Compound & Symmetry & Method & Result \\
\hline
NiRh2Pt6 & C2/m & DFT (r2SCAN) & ⟨V_Bader⟩(Ni) 10.3 Å3; ⟨V_Bader⟩(Rh) 13.8 Å3; ⟨V_Bader⟩(Pt) 15.7 Å3 \\
magnesium borohydride & F222 & DFT (r2SCAN) & enthalpy of formation -0.25 eV atom⁻¹ \\
Mn8O13F3 & Pm & r2SCAN+U shifted to the HSE06 gap & calculated onset energy in excess of the band gap Eg 0.00 eV; absorption threshold for vertical transitions at α = 10 μm⁻¹ 0.87 eV; α_direct at λ = 589 nm 15 per μm; photovoltaic efficiency limit of a 0.5 μm film from direct optical transitions 27.3 % \\
Be2MnCl6 & C2/c & r2SCAN+U & electron DOS effective mass 25 mₑ; effective density of states at the conduction band edge at 300 K 3.2e+21 cm^-3; CB1–CB2 separation within the CBM spin channel 0.05 eV; effective mass of holes 11 mₑ; density-of-states mass md* for holes 6.4 mₑ; valence-band effective DOS at 300 K 4.1e+20 cm^-3 \\